Calculated properties

## alpha-cobalt (space group P63/mmc)
r²SCAN results
total magnetic moment per atom: 1.7 μ_B/atom
experimental value: saturation moment per atom 1.74 μB (hcp, bulk)

## ScPb2TaO6 (space group Amm2), +3.6% biaxial strain in the (010) plane, other dimensions held
GGA-PBE results
calculated Eg^dir: 3.040 eV

## Li2GaAlO4 (space group C2/m)
HSE results
calculated bandgap energy: 6.6 eV

## Rb5NaSe3 (space group P-62m)
HSE results
calculated Eg^dir: 1.879 eV

## MgCdZn2S4 (space group P3m1), -1% biaxial strain in the (0001) plane
SevenNet-0 (machine-learned potential) results
average volume per atom: 22 A^3/atom

## Ba2ZrSnO6 (space group Fm-3m)
GGA-PBEsol results
εs: 28

## InScO3 (space group P3m1), +2.4% biaxial strain in the (11-20) plane, other dimensions held
r²SCAN results
average in-plane stress (tensile positive): 7.018 GPa

## MnPd (space group R-3m)
LDA results
remark: not the ground state
total magnetic moment per atom: 2.1 μ_B/atom

## Ti3VO8 (space group Immm)
CHGNet 0.3.0 (machine-learned potential) results
average volume per atom: 11 A^3/atom

## antimony oxysulfide, nanosheet, +1.2% uniaxial strain in its plane, at right angles to a shortest lattice vector
PBEsol+D3 results
valence band maximum below the vacuum level: 5.3 eV

## InLiO (space group C2/m)
GGA-PBEsol results
mean distance d_avg of the 2 nearest atoms from the Li site: 1.883 angstrom

## wurtzite boron phosphide (space group P63mc)
PW91 results
elastic modulus C33: 434.0 GPa
elastic modulus C44: 129.1 GPa